Relaxed structures from a DFT study of these cases:
- the Σ59 (553)[1-10] symmetric tilt grain boundary in fcc Cu; pulled along its normal at 0 K with the lateral lattice held, 50-site bicrystal 2.5 Å across at its narrowest with boundaries 12 Å apart
- a perfect crystal of fcc Cu; pulled normal to (553) at 0 K with the lateral lattice held and no shear, in its smallest cell

They can include metastable forms, forms that only their symmetry keeps from distorting, and reference structures, such as a clean host or a free molecule. Many lattices were held, and may come from another functional. Learned potentials proposed many of the starting structures, and made any amorphous part.

A periodic cell (50 Cu atoms), relaxed in r2SCAN with the lattice held, which leaves a tensile stress of 0.9 GPa along z:
50
Lattice="2.5334 0 0 1.2667 9.7298 0 0 0 23.8201" pbc="T T T"
Cu 2.539 6.346 0.41
Cu 1.272 8.436 0.811
Cu 1.273 0.954 1.301
Cu 2.539 3.154 1.454
Cu 1.271 5.188 2.177
Cu 2.537 7.336 2.695
Cu 1.27 9.509 3.113
Cu 1.267 1.997 3.494
Cu 2.534 4.08 4.005
Cu 1.268 6.194 4.54
Cu 2.534 8.365 4.972
Cu 2.531 0.82 5.376
Cu 1.264 2.952 5.87
Cu 2.53 5.046 6.411
Cu 1.263 7.203 6.825
Cu 2.529 9.388 7.243
Cu 2.526 1.827 7.713
Cu 1.261 3.907 8.309
Cu 2.528 6.068 8.722
Cu 1.262 8.191 9.08
Cu 1.256 0.708 9.517
Cu 2.521 2.762 10.231
Cu 1.259 5.005 10.599
Cu 2.524 7.075 11.153
Cu 1.253 9.227 11.199
Cu 1.248 3.389 12.32
Cu 2.514 1.298 12.719
Cu 2.519 8.779 13.211
Cu 1.253 6.579 13.365
Cu 2.519 4.545 14.088
Cu 1.253 2.397 14.605
Cu 2.522 0.225 15.022
Cu 2.525 7.737 15.405
Cu 1.257 5.654 15.915
Cu 2.524 3.54 16.45
Cu 1.259 1.369 16.882
Cu 1.262 8.914 17.286
Cu 2.528 6.782 17.78
Cu 1.261 4.688 18.321
Cu 2.529 2.531 18.734
Cu 1.264 0.345 19.152
Cu 1.266 7.906 19.623
Cu 2.533 5.826 20.22
Cu 1.267 3.665 20.632
Cu 2.532 1.542 20.99
Cu 2.538 9.025 21.426
Cu 1.272 6.971 22.14
Cu 2.537 4.727 22.511
Cu 2.541 0.504 23.109
Cu 1.272 2.657 23.063

A periodic cell (50 Cu atoms), relaxed in r2SCAN with the lattice held, which leaves a tensile stress of 6.7 GPa along z:
50
Lattice="2.5334 0 0 1.2667 9.7298 0 0 0 24.5347" pbc="T T T"
Cu 2.538 6.255 0.458
Cu 1.273 8.371 0.911
Cu 1.27 0.9 1.3
Cu 2.536 3.12 1.454
Cu 1.268 5.14 2.297
Cu 2.534 7.28 2.819
Cu 1.265 9.49 3.205
Cu 1.262 1.984 3.546
Cu 2.53 4.061 4.151
Cu 1.263 6.17 4.73
Cu 2.528 8.354 5.119
Cu 2.526 0.824 5.496
Cu 1.259 2.955 6.02
Cu 2.526 5.037 6.652
Cu 1.257 7.218 7.046
Cu 2.522 9.408 7.421
Cu 2.522 1.856 7.884
Cu 1.256 3.908 8.597
Cu 2.521 6.105 8.988
Cu 1.254 8.256 9.348
Cu 1.253 0.766 9.72
Cu 2.518 2.791 10.596
Cu 1.25 5.051 10.902
Cu 2.519 7.168 11.459
Cu 1.252 9.368 11.506
Cu 1.255 3.476 12.726
Cu 2.521 1.36 13.177
Cu 2.519 8.83 13.567
Cu 1.254 6.61 13.72
Cu 2.523 4.591 14.565
Cu 1.258 2.45 15.085
Cu 2.525 0.24 15.471
Cu 2.529 7.746 15.812
Cu 1.26 5.669 16.419
Cu 2.527 3.56 16.997
Cu 1.261 1.375 17.386
Cu 1.264 8.906 17.763
Cu 2.53 6.776 18.288
Cu 1.264 4.692 18.919
Cu 2.532 2.512 19.313
Cu 1.266 0.322 19.688
Cu 1.267 7.874 20.152
Cu 2.533 5.822 20.864
Cu 1.267 3.625 21.255
Cu 2.534 1.474 21.616
Cu 2.535 8.965 21.987
Cu 1.271 6.939 22.862
Cu 2.536 4.68 23.169
Cu 1.268 2.562 23.727
Cu 2.534 0.362 23.773

A periodic cell (50 Cu atoms), relaxed in r2SCAN with the lattice held, which leaves a tensile stress of 10.5 GPa along z:
50
Lattice="2.5334 0 0 1.2667 9.7298 0 0 0 25.2493" pbc="T T T"
Cu 2.526 6.102 0.564
Cu 1.259 8.26 1.007
Cu 1.261 0.826 1.252
Cu 2.53 3.102 1.297
Cu 1.259 5.027 2.439
Cu 2.524 7.198 2.97
Cu 1.258 9.478 3.261
Cu 1.26 2.025 3.501
Cu 2.528 4.061 4.331
Cu 1.259 6.153 4.97
Cu 2.527 8.371 5.256
Cu 2.531 0.873 5.548
Cu 1.264 2.987 6.157
Cu 2.528 5.032 6.974
Cu 1.262 7.265 7.276
Cu 2.531 9.49 7.562
Cu 2.533 1.943 8.014
Cu 1.265 3.919 8.999
Cu 2.532 6.19 9.287
Cu 1.267 8.409 9.578
Cu 1.269 0.939 9.905
Cu 2.532 2.855 11.081
Cu 1.265 5.171 11.271
Cu 2.536 7.364 11.698
Cu 1.273 9.609 11.78
Cu 1.269 3.641 13.191
Cu 2.534 1.481 13.63
Cu 1.266 6.635 13.918
Cu 2.535 8.913 13.876
Cu 2.536 4.714 15.066
Cu 1.271 2.541 15.595
Cu 2.538 0.261 15.885
Cu 2.534 7.712 16.125
Cu 1.268 5.678 16.96
Cu 2.536 3.586 17.594
Cu 1.268 1.368 17.881
Cu 1.265 8.866 18.173
Cu 2.532 6.755 18.785
Cu 1.267 4.708 19.597
Cu 2.534 2.475 19.901
Cu 1.264 0.251 20.187
Cu 1.263 7.799 20.641
Cu 2.53 5.821 21.621
Cu 1.264 3.551 21.911
Cu 2.529 1.332 22.203
Cu 2.527 8.802 22.531
Cu 1.263 6.885 23.703
Cu 2.531 4.571 23.893
Cu 1.261 2.377 24.322
Cu 2.525 0.132 24.406

A periodic cell (50 Cu atoms), relaxed in r2SCAN with the lattice held, which leaves a tensile stress of 12.5 GPa along z:
50
Lattice="2.5334 0 0 1.2667 9.7298 0 0 0 25.9639" pbc="T T T"
Cu 2.533 6.423 0.045
Cu 1.266 0.713 1.448
Cu 1.267 8.133 1.408
Cu 2.535 3.005 1.472
Cu 1.269 5.303 1.907
Cu 2.534 7.023 3.397
Cu 1.27 2.019 3.648
Cu 1.269 9.423 3.56
Cu 2.536 4.295 3.861
Cu 1.268 5.978 5.439
Cu 2.538 8.349 5.585
Cu 2.538 0.991 5.744
Cu 1.267 3.317 5.912
Cu 2.534 4.962 7.514
Cu 1.267 7.315 7.639
Cu 2.533 9.672 7.79
Cu 2.53 2.3 7.972
Cu 1.266 3.932 9.583
Cu 2.533 6.305 9.707
Cu 1.265 8.625 9.836
Cu 1.262 1.277 10.019
Cu 2.53 2.915 11.669
Cu 1.265 5.318 11.757
Cu 2.532 0.169 11.994
Cu 2.531 7.589 11.971
Cu 1.266 3.82 13.752
Cu 2.533 1.577 14.026
Cu 1.263 6.631 14.133
Cu 2.533 8.995 14.139
Cu 2.534 4.885 15.676
Cu 1.268 2.544 16.033
Cu 2.536 0.199 16.255
Cu 2.532 7.589 16.34
Cu 1.268 5.751 17.672
Cu 2.534 3.485 18.032
Cu 1.268 1.212 18.326
Cu 1.266 8.648 18.523
Cu 2.534 6.688 19.6
Cu 1.268 4.461 20.02
Cu 2.536 2.246 20.411
Cu 1.266 0.029 20.686
Cu 1.266 7.698 21.485
Cu 2.533 5.498 21.96
Cu 1.266 3.32 22.45
Cu 2.53 1.168 22.875
Cu 2.53 8.775 23.354
Cu 1.265 6.606 23.857
Cu 2.53 4.405 24.426
Cu 1.261 2.246 25.08
Cu 2.528 0.004 25.308

A periodic cell (50 Cu atoms), relaxed in r2SCAN with the lattice held, which leaves a tensile stress of 11.7 GPa along z:
50
Lattice="2.5334 0 0 1.2667 9.7298 0 0 0 26.6785" pbc="T T T"
Cu 2.542 6.273 0.084
Cu 1.275 7.962 1.64
Cu 1.277 0.567 1.875
Cu 1.277 5.293 2.149
Cu 2.544 2.9 2.158
Cu 2.544 6.96 3.725
Cu 1.278 9.288 3.913
Cu 1.276 1.888 4.112
Cu 2.541 4.308 4.223
Cu 1.278 5.954 5.794
Cu 2.544 8.295 5.953
Cu 2.542 0.913 6.134
Cu 1.271 3.284 6.267
Cu 2.54 4.938 7.86
Cu 1.272 7.291 7.997
Cu 2.536 9.649 8.167
Cu 2.533 2.286 8.321
Cu 1.269 3.929 9.926
Cu 2.534 6.299 10.047
Cu 1.266 8.623 10.19
Cu 1.263 1.301 10.37
Cu 2.531 2.963 12.035
Cu 1.264 5.335 12.089
Cu 2.529 0.211 12.323
Cu 2.53 7.61 12.288
Cu 1.267 3.933 14.147
Cu 2.534 1.668 14.337
Cu 1.264 6.654 14.428
Cu 2.531 9.047 14.415
Cu 2.531 5.016 16.127
Cu 1.264 2.653 16.366
Cu 2.531 0.268 16.48
Cu 2.534 7.617 16.563
Cu 1.265 5.971 18.197
Cu 2.532 3.634 18.386
Cu 1.267 1.268 18.525
Cu 1.272 8.622 18.634
Cu 2.535 6.966 20.244
Cu 1.271 4.607 20.431
Cu 2.54 2.258 20.58
Cu 2.543 9.608 20.696
Cu 1.273 7.942 22.314
Cu 2.539 5.618 22.448
Cu 1.275 3.242 22.636
Cu 2.542 0.85 22.738
Cu 2.542 8.921 24.354
Cu 1.275 6.567 24.541
Cu 2.543 4.273 24.626
Cu 1.275 1.827 24.759
Cu 2.542 0.175 26.366

A periodic cell (50 Cu atoms), relaxed in r2SCAN with the lattice held, which leaves a tensile stress of 10.3 GPa along z:
50
Lattice="2.5334 0 0 1.2667 9.7298 0 0 0 26.3211" pbc="T T T"
Cu 2.54 6.216 0.08
Cu 1.272 7.969 1.55
Cu 1.274 0.575 1.818
Cu 2.541 2.894 2.035
Cu 1.275 5.255 2.092
Cu 2.54 6.955 3.61
Cu 1.276 9.283 3.818
Cu 1.274 1.896 4.006
Cu 2.541 4.283 4.129
Cu 1.275 5.951 5.664
Cu 2.543 8.288 5.832
Cu 2.542 0.91 6.013
Cu 1.274 3.276 6.16
Cu 2.54 4.94 7.719
Cu 1.274 7.286 7.858
Cu 2.538 9.644 8.029
Cu 2.538 2.278 8.192
Cu 1.271 3.93 9.771
Cu 2.539 6.298 9.893
Cu 1.271 8.617 10.036
Cu 1.27 1.296 10.22
Cu 2.535 2.961 11.861
Cu 1.272 5.338 11.922
Cu 2.537 7.609 12.121
Cu 2.536 0.205 12.155
Cu 1.269 3.929 13.956
Cu 2.534 1.669 14.146
Cu 1.266 6.656 14.244
Cu 2.533 9.049 14.233
Cu 2.534 5.016 15.917
Cu 1.265 2.655 16.16
Cu 2.533 0.274 16.281
Cu 2.534 7.624 16.366
Cu 1.268 5.972 17.966
Cu 2.533 3.64 18.162
Cu 1.268 1.28 18.309
Cu 1.27 8.637 18.424
Cu 2.537 6.97 19.988
Cu 1.271 4.618 20.187
Cu 2.539 2.277 20.351
Cu 2.54 9.637 20.47
Cu 1.272 7.952 22.023
Cu 2.538 5.628 22.186
Cu 1.273 3.278 22.392
Cu 2.538 0.889 22.501
Cu 2.54 8.927 24.035
Cu 1.274 6.598 24.23
Cu 2.541 4.307 24.394
Cu 1.271 1.895 24.507
Cu 2.539 0.193 25.996

A periodic cell (50 Cu atoms), relaxed in r2SCAN with the lattice held, which leaves a tensile stress of 13.2 GPa along z:
50
Lattice="2.5334 0 0 1.2667 9.7298 0 0 0 26.1425" pbc="T T T"
Cu 2.541 6.393 0.031
Cu 1.276 8.102 1.426
Cu 1.275 0.695 1.467
Cu 2.542 2.991 1.502
Cu 1.277 5.307 1.926
Cu 2.545 7.016 3.438
Cu 1.277 9.412 3.587
Cu 1.276 2.01 3.676
Cu 2.543 4.294 3.888
Cu 1.278 5.973 5.486
Cu 2.543 8.348 5.629
Cu 2.54 0.988 5.781
Cu 1.271 3.316 5.949
Cu 2.54 4.958 7.57
Cu 1.269 7.316 7.692
Cu 2.533 9.675 7.84
Cu 2.531 2.304 8.019
Cu 1.266 3.932 9.648
Cu 2.53 6.308 9.768
Cu 1.261 8.632 9.896
Cu 1.26 1.287 10.08
Cu 2.526 2.927 11.749
Cu 1.258 5.324 11.826
Cu 2.526 7.599 12.038
Cu 2.527 0.183 12.065
Cu 1.262 3.844 13.845
Cu 2.529 1.593 14.11
Cu 1.257 6.637 14.206
Cu 2.526 9.008 14.214
Cu 2.528 4.908 15.788
Cu 1.262 2.561 16.129
Cu 2.528 0.211 16.339
Cu 2.525 7.595 16.412
Cu 1.261 5.785 17.799
Cu 2.529 3.503 18.14
Cu 1.262 1.217 18.423
Cu 1.259 8.643 18.599
Cu 2.53 6.714 19.748
Cu 1.264 4.471 20.141
Cu 2.532 2.242 20.52
Cu 1.263 0.016 20.785
Cu 1.264 7.707 21.654
Cu 2.532 5.498 22.096
Cu 1.266 3.307 22.563
Cu 2.531 1.156 23.014
Cu 2.532 8.771 23.535
Cu 1.269 6.59 24.014
Cu 2.534 4.385 24.546
Cu 1.267 2.235 25.242
Cu 0 -0.001 25.494

A periodic cell (50 Cu atoms), relaxed in PBEsol with the lattice held, which leaves a tensile stress of 1.0 GPa along z:
50
Lattice="2.5238 0 0 1.2619 9.6929 0 0 0 23.7297" pbc="T T T"
Cu 2.537 6.307 0.409
Cu 1.276 8.393 0.789
Cu 1.273 0.948 1.287
Cu 2.534 3.145 1.43
Cu 1.272 5.163 2.169
Cu 2.533 7.308 2.676
Cu 1.27 9.471 3.089
Cu 1.266 1.989 3.471
Cu 2.529 4.061 3.988
Cu 1.268 6.17 4.516
Cu 2.528 8.335 4.945
Cu 2.526 0.817 5.346
Cu 1.263 2.939 5.844
Cu 2.525 5.025 6.382
Cu 1.263 7.176 6.79
Cu 2.523 9.355 7.208
Cu 2.52 1.82 7.68
Cu 1.259 3.891 8.278
Cu 2.52 6.045 8.682
Cu 1.259 8.162 9.035
Cu 1.254 0.709 9.478
Cu 2.515 2.75 10.197
Cu 1.256 4.99 10.558
Cu 2.516 7.052 11.096
Cu 1.252 9.19 11.147
Cu 1.249 3.385 12.274
Cu 2.511 1.298 12.651
Cu 2.513 8.741 13.151
Cu 1.252 6.543 13.293
Cu 2.514 4.526 14.036
Cu 1.253 2.381 14.541
Cu 2.515 0.219 14.954
Cu 2.519 7.7 15.335
Cu 1.256 5.629 15.854
Cu 2.518 3.52 16.381
Cu 1.257 1.355 16.809
Cu 1.26 8.873 17.211
Cu 2.523 6.751 17.71
Cu 1.261 4.663 18.247
Cu 2.522 2.514 18.655
Cu 1.263 0.334 19.072
Cu 1.265 7.869 19.545
Cu 2.527 5.798 20.142
Cu 1.264 3.644 20.547
Cu 2.526 1.527 20.9
Cu 2.532 8.981 21.344
Cu 1.271 6.939 22.06
Cu 2.529 4.699 22.423
Cu 2.534 0.499 23.013
Cu 1.269 2.638 22.962

A periodic cell (50 Cu atoms), relaxed in PBEsol with the lattice held, which leaves a tensile stress of 6.7 GPa along z:
50
Lattice="2.5238 0 0 1.2619 9.6929 0 0 0 24.4416" pbc="T T T"
Cu 2.528 6.189 0.485
Cu 1.267 8.314 0.893
Cu 1.267 0.903 1.268
Cu 2.527 3.141 1.367
Cu 1.264 5.107 2.32
Cu 2.525 7.257 2.812
Cu 1.262 9.469 3.168
Cu 1.258 2.009 3.489
Cu 2.522 4.056 4.164
Cu 1.261 6.161 4.724
Cu 2.521 8.346 5.087
Cu 2.518 0.848 5.443
Cu 1.256 2.958 6.003
Cu 2.518 5.03 6.648
Cu 1.254 7.212 7.014
Cu 2.515 9.402 7.37
Cu 2.514 1.871 7.844
Cu 1.252 3.903 8.599
Cu 2.513 6.102 8.959
Cu 1.251 8.259 9.291
Cu 1.248 0.798 9.668
Cu 2.508 2.788 10.601
Cu 1.247 5.061 10.883
Cu 2.51 7.184 11.376
Cu 1.247 9.371 11.444
Cu 1.245 3.504 12.705
Cu 2.505 1.379 13.115
Cu 2.506 8.792 13.489
Cu 1.245 6.554 13.587
Cu 2.508 4.589 14.54
Cu 1.247 2.439 15.033
Cu 2.51 0.226 15.389
Cu 2.513 7.686 15.709
Cu 1.25 5.638 16.385
Cu 2.512 3.534 16.945
Cu 1.251 1.349 17.308
Cu 1.254 8.847 17.664
Cu 2.515 6.738 18.223
Cu 1.254 4.665 18.869
Cu 2.518 2.484 19.235
Cu 1.256 0.293 19.591
Cu 1.258 7.825 20.064
Cu 2.52 5.793 20.819
Cu 1.258 3.593 21.179
Cu 2.52 1.436 21.512
Cu 2.523 8.898 21.888
Cu 1.264 6.908 22.823
Cu 2.524 4.634 23.102
Cu 1.262 2.512 23.598
Cu 2.525 0.324 23.665

A periodic cell (50 Cu atoms), relaxed in PBEsol with the lattice held, which leaves a tensile stress of 10.6 GPa along z:
50
Lattice="2.5238 0 0 1.2619 9.6929 0 0 0 25.1535" pbc="T T T"
Cu 2.514 6.039 0.586
Cu 1.254 8.208 0.993
Cu 1.256 0.836 1.223
Cu 2.518 3.137 1.192
Cu 1.253 4.982 2.455
Cu 2.514 7.169 2.96
Cu 1.252 9.46 3.223
Cu 1.254 2.06 3.439
Cu 2.516 4.057 4.351
Cu 1.253 6.145 4.96
Cu 2.517 8.361 5.221
Cu 2.519 0.897 5.492
Cu 1.257 2.983 6.149
Cu 2.516 5.02 6.966
Cu 1.256 7.254 7.243
Cu 2.52 9.48 7.508
Cu 2.521 1.95 7.983
Cu 1.257 3.904 9.004
Cu 2.521 6.176 9.254
Cu 1.26 8.403 9.516
Cu 1.26 0.961 9.86
Cu 2.518 2.834 11.092
Cu 1.259 5.167 11.251
Cu 2.523 7.366 11.607
Cu 1.262 9.599 11.719
Cu 1.258 3.661 13.177
Cu 2.517 1.484 13.568
Cu 1.256 6.548 13.76
Cu 2.519 8.854 13.792
Cu 2.52 4.718 15.049
Cu 1.259 2.518 15.535
Cu 2.521 0.224 15.796
Cu 2.519 7.62 16.006
Cu 1.257 5.636 16.95
Cu 2.52 3.538 17.533
Cu 1.256 1.32 17.794
Cu 1.254 8.782 18.066
Cu 2.517 6.705 18.751
Cu 1.257 4.658 19.538
Cu 2.518 2.427 19.816
Cu 1.254 0.206 20.085
Cu 1.253 7.744 20.579
Cu 2.517 5.776 21.568
Cu 1.254 3.509 21.827
Cu 2.514 1.288 22.095
Cu 2.514 8.74 22.448
Cu 1.256 6.851 23.65
Cu 2.518 4.523 23.821
Cu 1.252 2.329 24.188
Cu 2.514 0.101 24.304

A periodic cell (50 Cu atoms), relaxed in PBEsol with the lattice held, which leaves a tensile stress of 13.8 GPa along z:
50
Lattice="2.5238 0 0 1.2619 9.6929 0 0 0 25.8654" pbc="T T T"
Cu 2.512 5.924 0.638
Cu 2.515 3.055 1.109
Cu 1.249 8.109 1.081
Cu 1.251 0.732 1.206
Cu 1.251 4.843 2.507
Cu 2.511 7.056 3.1
Cu 1.251 9.408 3.298
Cu 1.254 2.054 3.416
Cu 2.515 4.031 4.461
Cu 1.252 6.102 5.195
Cu 2.517 8.352 5.366
Cu 2.518 0.926 5.564
Cu 1.255 3.014 6.291
Cu 2.516 5.009 7.275
Cu 1.257 7.291 7.473
Cu 2.52 9.55 7.667
Cu 2.522 2.038 8.162
Cu 1.258 3.922 9.375
Cu 2.521 6.247 9.544
Cu 1.259 8.522 9.757
Cu 1.261 1.099 10.094
Cu 2.52 2.885 11.506
Cu 1.26 5.257 11.59
Cu 2.522 7.501 11.884
Cu 2.524 0.073 12.021
Cu 1.26 3.767 13.581
Cu 2.522 1.576 14.006
Cu 1.257 6.627 14.041
Cu 2.522 8.953 14.132
Cu 2.522 4.848 15.454
Cu 1.261 2.624 16.027
Cu 2.522 0.27 16.226
Cu 2.519 7.625 16.339
Cu 1.259 5.661 17.41
Cu 2.521 3.579 18.118
Cu 1.257 1.327 18.294
Cu 1.253 8.752 18.494
Cu 2.517 6.671 19.244
Cu 1.257 4.666 20.198
Cu 2.516 2.389 20.399
Cu 1.252 0.134 20.599
Cu 1.252 7.655 21.108
Cu 2.516 5.755 22.295
Cu 1.251 3.434 22.471
Cu 2.513 1.163 22.689
Cu 2.513 8.595 23.034
Cu 1.253 6.794 24.422
Cu 2.513 4.426 24.516
Cu 1.25 2.185 24.817
Cu 3.773 9.615 24.96

A periodic cell (50 Cu atoms), relaxed in PBEsol with the lattice held, which leaves a tensile stress of 16.1 GPa along z:
50
Lattice="2.5238 0 0 1.2619 9.6929 0 0 0 26.5773" pbc="T T T"
Cu 2.525 5.834 0.603
Cu 2.525 2.875 1.042
Cu 1.262 0.567 1.216
Cu 1.263 7.97 1.237
Cu 1.263 4.681 2.416
Cu 2.526 6.871 3.305
Cu 1.263 2.035 3.412
Cu 1.263 9.338 3.42
Cu 2.524 4.089 4.451
Cu 1.263 6.062 5.52
Cu 2.524 8.368 5.554
Cu 2.522 1.005 5.653
Cu 1.259 3.164 6.365
Cu 2.522 5.051 7.639
Cu 1.257 7.398 7.737
Cu 1.256 0.009 7.847
Cu 2.519 2.243 8.314
Cu 1.257 4.038 9.736
Cu 2.517 6.406 9.854
Cu 1.254 8.714 10.015
Cu 1.255 1.3 10.313
Cu 2.518 3.026 11.831
Cu 1.257 5.431 11.932
Cu 2.517 7.715 12.176
Cu 2.517 0.317 12.342
Cu 1.255 3.86 13.904
Cu 1.255 6.802 14.331
Cu 2.519 1.714 14.512
Cu 2.519 9.117 14.496
Cu 2.519 5.006 15.723
Cu 1.254 2.805 16.583
Cu 2.518 0.347 16.699
Cu 2.517 7.653 16.69
Cu 1.257 5.616 17.757
Cu 1.257 1.316 18.833
Cu 2.517 3.623 18.794
Cu 1.259 8.679 18.932
Cu 2.52 6.532 19.671
Cu 1.258 4.63 20.916
Cu 2.522 2.285 21.016
Cu 2.524 9.676 21.129
Cu 1.261 7.449 21.618
Cu 2.523 5.639 23.017
Cu 1.263 3.275 23.137
Cu 2.526 0.971 23.301
Cu 2.525 8.392 23.609
Cu 1.263 6.654 25.106
Cu 2.524 4.25 25.216
Cu 1.264 1.966 25.464
Cu 1.263 9.367 25.64

A periodic cell (50 Cu atoms), relaxed in PBEsol with the lattice held, which leaves a tensile stress of 18.2 GPa along z:
50
Lattice="2.5238 0 0 1.2619 9.6929 0 0 0 27.2892" pbc="T T T"
Cu 2.523 5.713 0.581
Cu 2.523 2.794 1.005
Cu 1.261 0.458 1.224
Cu 1.26 7.848 1.354
Cu 1.262 4.602 2.45
Cu 1.264 2.006 3.41
Cu 2.525 6.794 3.486
Cu 1.264 9.297 3.515
Cu 2.526 4.07 4.541
Cu 2.524 1.065 5.735
Cu 1.265 6.031 5.748
Cu 2.525 8.387 5.715
Cu 1.26 3.249 6.543
Cu 2.525 5.102 7.918
Cu 1.258 0.105 8.016
Cu 1.259 7.472 7.954
Cu 2.52 2.35 8.543
Cu 1.26 4.127 10.036
Cu 2.518 6.515 10.122
Cu 1.255 8.838 10.26
Cu 1.255 1.427 10.593
Cu 2.52 3.145 12.152
Cu 1.256 5.545 12.231
Cu 2.517 7.841 12.473
Cu 2.517 0.452 12.674
Cu 1.258 3.977 14.246
Cu 1.258 6.88 14.651
Cu 2.521 9.218 14.853
Cu 2.521 1.828 14.967
Cu 2.52 5.088 16.117
Cu 2.517 7.684 17.039
Cu 2.518 0.391 17.139
Cu 1.256 2.882 17.104
Cu 1.256 5.644 18.202
Cu 1.256 1.294 19.34
Cu 2.517 3.653 19.368
Cu 1.258 8.614 19.353
Cu 2.521 6.448 20.209
Cu 1.257 4.569 21.545
Cu 2.522 2.202 21.58
Cu 2.524 9.571 21.641
Cu 1.263 7.337 22.209
Cu 2.522 5.539 23.665
Cu 1.263 3.154 23.754
Cu 2.527 0.836 23.895
Cu 2.525 8.258 24.25
Cu 1.261 6.52 25.773
Cu 2.526 4.124 25.865
Cu 1.264 1.829 26.114
Cu 1.264 9.22 26.335

A periodic cell (50 Cu atoms), relaxed in PBEsol with the lattice held, which leaves a tensile stress of 19.8 GPa along z:
50
Lattice="2.5238 0 0 1.2619 9.6929 0 0 0 28.0011" pbc="T T T"
Cu 2.513 5.483 0.595
Cu 2.512 2.669 1.003
Cu 1.249 0.291 1.24
Cu 1.247 7.639 1.459
Cu 1.252 4.486 2.569
Cu 1.259 1.908 3.377
Cu 1.255 9.185 3.57
Cu 2.511 6.69 3.661
Cu 2.516 3.897 4.711
Cu 2.522 1.107 5.695
Cu 2.518 8.367 5.829
Cu 1.251 5.949 5.933
Cu 1.257 3.209 6.817
Cu 1.26 0.235 8.04
Cu 1.258 7.558 8.119
Cu 2.516 5.153 8.161
Cu 2.521 2.421 8.9
Cu 1.257 4.27 10.33
Cu 2.523 6.677 10.353
Cu 1.262 9.021 10.436
Cu 1.261 1.584 10.994
Cu 2.524 3.36 12.488
Cu 1.264 5.736 12.518
Cu 2.526 8.028 12.763
Cu 2.524 0.628 13.073
Cu 1.263 4.195 14.605
Cu 1.264 7.007 15.002
Cu 2.528 9.385 15.233
Cu 2.529 2.035 15.443
Cu 2.526 5.198 16.575
Cu 2.518 7.777 17.374
Cu 2.523 0.497 17.56
Cu 1.265 2.988 17.647
Cu 1.261 5.793 18.717
Cu 1.256 8.58 19.687
Cu 1.26 1.318 19.817
Cu 2.526 3.735 19.92
Cu 2.521 6.483 20.821
Cu 2.517 9.445 22.021
Cu 2.518 2.123 22.109
Cu 1.261 4.529 22.151
Cu 1.257 7.266 22.906
Cu 1.254 2.998 24.344
Cu 2.52 5.406 24.321
Cu 2.515 0.655 24.424
Cu 2.516 8.095 25.003
Cu 2.512 3.936 26.511
Cu 1.253 6.31 26.478
Cu 1.251 1.646 26.762
Cu 1.252 9.045 27.082

A periodic cell (50 Cu atoms), relaxed in PBEsol with the lattice held, which leaves a tensile stress of 17.4 GPa along z:
50
Lattice="2.5238 0 0 1.2619 9.6929 0 0 0 28.713" pbc="T T T"
Cu 2.51 5.276 0.554
Cu 2.516 2.657 1.32
Cu 1.246 0.031 1.459
Cu 1.243 7.327 1.707
Cu 1.25 4.565 2.688
Cu 1.258 1.851 3.467
Cu 1.25 9.057 3.688
Cu 2.507 6.587 3.922
Cu 2.515 3.84 4.848
Cu 2.524 1.126 5.633
Cu 2.516 8.302 5.922
Cu 1.249 5.857 6.136
Cu 1.255 3.088 6.997
Cu 1.265 0.436 7.785
Cu 1.257 7.584 8.199
Cu 2.513 5.048 8.321
Cu 2.519 2.428 9.2
Cu 1.266 9.614 9.926
Cu 2.52 6.642 10.361
Cu 1.255 4.337 10.578
Cu 1.26 1.749 11.432
Cu 1.258 5.962 12.73
Cu 2.52 3.589 12.79
Cu 2.522 0.902 13.673
Cu 2.516 8.14 13.721
Cu 1.261 4.4 14.907
Cu 1.253 7.021 15.661
Cu 2.524 9.644 15.807
Cu 2.527 2.349 16.056
Cu 2.519 5.117 17.038
Cu 2.512 7.823 17.811
Cu 2.52 0.62 18.035
Cu 1.263 3.093 18.27
Cu 1.255 5.838 19.199
Cu 1.247 8.55 19.977
Cu 1.255 1.376 20.27
Cu 2.521 3.821 20.486
Cu 2.515 6.592 21.345
Cu 2.506 9.241 22.13
Cu 2.514 2.092 22.55
Cu 1.257 4.633 22.67
Cu 1.251 7.248 23.551
Cu 2.505 0.053 24.271
Cu 1.25 3.044 24.711
Cu 2.515 5.344 24.933
Cu 2.511 7.927 25.787
Cu 2.512 3.719 27.084
Cu 1.251 6.089 27.149
Cu 1.248 8.775 28.035
Cu 1.253 1.543 28.09

A periodic cell (50 Cu atoms), relaxed in RPBE with the lattice held, which leaves a tensile stress of 0.7 GPa along z:
50
Lattice="2.6022 0 0 1.3011 9.9939 0 0 0 24.4667" pbc="T T T"
Cu 2.602 6.512 0.42
Cu 1.299 8.659 0.825
Cu 1.309 0.971 1.333
Cu 2.608 3.233 1.49
Cu 1.302 5.323 2.238
Cu 2.601 7.531 2.762
Cu 1.302 9.763 3.194
Cu 1.298 2.044 3.588
Cu 2.6 4.185 4.113
Cu 1.297 6.358 4.659
Cu 2.598 8.588 5.102
Cu 2.596 0.837 5.521
Cu 1.294 3.028 6.028
Cu 2.595 5.181 6.58
Cu 1.294 7.396 7.005
Cu 2.594 9.64 7.434
Cu 2.593 1.873 7.922
Cu 1.293 4.011 8.529
Cu 2.593 6.231 8.954
Cu 1.293 8.414 9.319
Cu 1.289 0.725 9.775
Cu 2.59 2.839 10.508
Cu 1.289 5.139 10.883
Cu 2.59 7.265 11.447
Cu 1.288 9.469 11.499
Cu 1.29 3.474 12.654
Cu 2.592 1.327 13.062
Cu 2.591 9.012 13.565
Cu 1.291 6.749 13.72
Cu 2.594 4.661 14.472
Cu 1.296 2.453 14.997
Cu 2.596 0.221 15.428
Cu 2.6 7.94 15.821
Cu 1.298 5.8 16.347
Cu 2.599 3.626 16.893
Cu 1.3 1.396 17.335
Cu 1.304 9.147 17.754
Cu 2.605 6.957 18.262
Cu 1.304 4.803 18.814
Cu 2.607 2.588 19.239
Cu 1.308 0.344 19.669
Cu 1.308 8.113 20.158
Cu 2.608 5.974 20.761
Cu 1.31 3.754 21.187
Cu 2.611 1.572 21.553
Cu 2.612 9.261 22.011
Cu 1.308 7.147 22.741
Cu 2.617 4.848 23.115
Cu 2.614 0.52 23.733
Cu 1.313 2.723 23.682
